DFT results

Crystal & Space group & Theory & Result \\
\hline
Ba$_{2}$SrGe$_{2}$ & #127 & r²SCAN & V$_{zz}$(Ba) 10.6 ×10²¹ V/m²; quadrupole asymmetry parameter for barium 0.24; absolute value of the nuclear quadrupole coupling constant of barium 60.7 MHz; Ba NQR frequency ν$_{NQR}$ (highest line) 30.7 MHz; V$_{zz}$(Sr) 7.89 ×10²¹ V/m²; quadrupole asymmetry parameter for strontium 0.00 \\
TiTaPd$_{2}$ & #123 & r²SCAN & V$_{zz}$(Ti) 0.31 ×10²¹ V/m²; quadrupole asymmetry parameter for titanium 0.00; absolute value of the nuclear quadrupole coupling constant of titanium 1.87 MHz; Ti NQR frequency ν$_{NQR}$ (highest line) 0.402 MHz; V$_{zz}$(Ta) 1.65 ×10²¹ V/m²; quadrupole asymmetry parameter for tantalum 0.00 \\